compound, space group, method, result
ScHf(CN2)2N, #11, r²SCAN+rVV10, V/N 12 Å³/atom
Si3S4, #180, r²SCAN+rVV10, crystal density 1.37 g/cm³; energy relative to competing phases 131 meV/atom; cohesive energy E_c 4.34 eV/atom